Calculated properties

At the HSE06 level, an Se-substituted N dangling bond with two Si back-bonds near the Si3N4/polar Al0.25Ga0.75N interfaces (3.3 Å inside a-Si3N4, from interface 1, the metal face (0001) of Al0.25Ga0.75N against Si3N4) (remark: one site in one model; a metastable level; includes a wider rearrangement of the stack; this method missed its lab check) shows an energy of the -1/-2 transition level relative to the valence-band edge of Al0.25Ga0.75N of 3.71 eV.

According to RPBE//rev-vdW-DF2, cyclo[CCCH2CH2CH(O)CCHCH] adsorbed on Ir(100) (remark: the same calculation in rev-vdW-DF2 missed its lab check) has a formation energy taking H2O(g), CH4(g) and H2(g) as reference states of 10.35 eV.

At the LAK on r2SCAN geometries level, Sc-doped InGaZnO4 (R3m, 6.25% of Zn sites, 7.7×10²⁰ cm⁻³) (ordered uncharged dopants in a crystal with separate gallium and zinc layers, r2SCAN-optimized lattice of the undoped material, spin-orbit effects ignored) (remark: the same calculation in HSE06 missed its lab check) shows a computed change in E_g on adding as many electrons to the undoped host in jellium of 0.010 eV, an increase in the absorption threshold energy on adding the same number of electrons to the undoped host in jellium of 0.990 eV, a Drude effective mass of the pure host with as many conduction electrons on a homogeneous positive background of 0.393 m0 and an unscreened Drude plasma energy with the dopants replaced by jellium at the same free-electron density of 1.64 eV.

According to harmonic transition-state theory on r2SCAN+rVV10//rev-vdW-DF2, the reaction MoP(PF3)* → MoP* + PF3* on Mo/N-terminated β-Mo2N(001) (remark: the same calculation in rev-vdW-DF2 missed its lab check on barriers; an earlier saddle may be higher; further bonds break past the saddle) has a log10(k_f/s⁻¹) at 200 °C of 7.3, a log10(k_f/s⁻¹) at 300 °C of 8.2, a log10(k_f/s⁻¹) at 400 °C of 8.9 and a log10 of the reverse reaction rate per site in s⁻¹ at unit coverages and 300 °C of 11.5.

According to r2SCAN+rVV10 with HSE06 band edges + a hydrogenic model with r2SCAN's band mass, an Er_Cd center in zincblende cadmium telluride (remark: spin-orbit coupling matters here, and is left out; this method missed its lab check; 4f levels left out) has a (1+/0) CTL above the VBM of 1.56 eV and a (1+/0) CTL below the CBM of 0.01 eV.

According to r2SCAN on HSE06 geometries, a nearest-neighbor v_O–Sc_Zr pair in monoclinic zirconia (charge 0, spin 1/2, on the O site with 3 Zr at a mean 2.09 Å, about C1 symmetry, nucleus: Zr with 7 O at 2.06 to 2.27 Å, 3.4 Å from the atom with the most spin) (remark: not checked against measurements) has a ⁹¹Zr quadrupole coupling constant C_Q of -26.7 MHz.

At the HSE06 on r2SCAN geometries level, Ti_Sn-doped Zn2SnO4 (P4122) at 12.5% site fraction, 1.5×10²¹ Ti/cm³ (neutral dopants in a periodic supercell, undoped r2SCAN lattice parameters, without SOC) (remark: not checked against measurements) shows a ratio of free-carrier concentration in the host bands to dopant concentration of 0.00 and a computed E_g (undoped host) of 3.226 eV.

At the LDA level, polar orthorhombic (Pca21) ZrO2 with Ga on 3.12% of the cation sites and V on 3.12% of the cation sites (stress-free, one quasi-random Zr30GaVO64 cell, single domain, axis 1 the long one and 3 along the polarization as counted from fluorite) (remark: not checked against measurements) shows an elastic constant C44 of 77 GPa, an elastic constant C55 of 78 GPa and an elastic constant C66 of 111 GPa.